Calculated properties

Compound & Space group & Case & Method & Remark & Result \\
\hline
zinc-blende GaAs & F-43m & Mg on Ga's site next to Te on As's site, in its lowest form at each charge & DD-r²SCAN & - & relaxation volume ΔV_rel of the 0 charge state 18.9 Å3; slope of the defect formation energy versus biaxial strain in the (001) plane (tensile positive) for charge state 0 -101 meV/%; dE_f/dε for uniaxial stress ∥ [110] (ε > 0 in tension, q = 0, min. over orientations) -57 meV/%; rate of change of the formation energy with uniaxial-stress tensile strain along [110], q = 0, highest value over orientations -42 meV/% \\
alpha-Al2O3 & R-3c & complex of Si replacing Al and C replacing O (SiAl–CO), in its lowest form at each charge & hybrid DFT (HSE06) & not checked against measurements & relaxation volume in charge state +1 with the Fermi level at the valence band maximum 2.5 Å3; relaxation volume of the defect with charge +1, electron chemical potential at the CBM 10.7 Å3 \\
ferroelectric orthorhombic HfO2 & - & complex of Ti replacing Hf and Sr replacing Hf (TiHf–SrHf), in its lowest form at each charge & DD-r²SCAN & the pair may not be bound; not checked against measurements & relaxation volume in charge state -4 with the Fermi level at the valence band maximum 19.9 Å3; relaxation volume of the defect with charge -4, electron chemical potential at the CBM 12.6 Å3 \\
4H-SiC & P63mc & Ga on Si's site next to a vacancy of C, in its lowest form at each charge & DD-r²SCAN & not checked against measurements & relaxation volume in charge state +1 with the Fermi level at the valence band maximum 2.0 Å3; relaxation volume of the defect with charge +1, electron chemical potential at the CBM 2.5 Å3; dΔE_f/dε for (001) in-plane biaxial strain (positive in tension), q = +1, ε_F = 0 at the VBM -66 meV/%; lowest slope of formation energy vs. tensile strain among defect orientations, uniaxial stress along [100], charge +1, Fermi level at the valence band maximum -42 meV/%; maximum strain derivative of the defect formation energy over orientations, uniaxial tension along [100], charge state +1, Fermi level at the VBM -18 meV/% \\
wurtzite GaN & P63mc & Be on Ga's site next to Ca on Ga's site, in its lowest form at each charge & DD-r²SCAN & not checked against measurements & relaxation volume in charge state -1 with the Fermi level at the valence band maximum 3.8 Å3; relaxation volume of the defect with charge -1, electron chemical potential at the CBM -2.2 Å3; dΔE_f/dε for (001) in-plane biaxial strain (positive in tension), q = -1, ε_F = 0 at the VBM -74 meV/%; lowest slope of formation energy vs. tensile strain among defect orientations, uniaxial stress along [100], charge -1, Fermi level at the valence band maximum -34 meV/%; maximum strain derivative of the defect formation energy over orientations, uniaxial tension along [100], charge state -1, Fermi level at the VBM -20 meV/% \\
wurtzite AlN & P63mc & Sc on Al's site next to Si on Al's site, in its lowest form at each charge & DD-r²SCAN & not checked against measurements & relaxation volume in charge state +1 with the Fermi level at the valence band maximum 3.5 Å3; relaxation volume of the defect with charge +1, electron chemical potential at the CBM 10.5 Å3; dΔE_f/dε for (001) in-plane biaxial strain (positive in tension), q = +1, ε_F = 0 at the VBM -22 meV/%; lowest slope of formation energy vs. tensile strain among defect orientations, uniaxial stress along [100], charge +1, Fermi level at the valence band maximum -25 meV/%; maximum strain derivative of the defect formation energy over orientations, uniaxial tension along [100], charge state +1, Fermi level at the VBM 2 meV/% \\
monoclinic ZrO2 & - & complex of Ta replacing Zr and N replacing O (TaZr–NO), in its lowest form at each charge & hybrid DFT (HSE06) & the pair may not be bound; not checked against measurements & relaxation volume in charge state +3 with the Fermi level at the valence band maximum 0.3 Å3; relaxation volume of the defect with charge +3, electron chemical potential at the CBM -1.4 Å3 \\
GaP & - & Ir replacing Ga (IrGa), in its lowest form at each charge & DD-r²SCAN & the spin is unsure; not checked against measurements & relaxation volume ΔV_rel of the 0 charge state -4.9 Å3; biaxial strain coefficient of the defect formation energy ((001) plane, tensile positive), lowest value over all orientations, charge state 0 -50 meV/%; maximum dE_f/dε over defect orientations for biaxial tensile strain in the (001) plane, charge state 0 72 meV/%; dE_f/dε for uniaxial stress ∥ [110] (ε > 0 in tension, q = 0, min. over orientations) -94 meV/%; rate of change of the formation energy with uniaxial-stress tensile strain along [110], q = 0, highest value over orientations 45 meV/% \\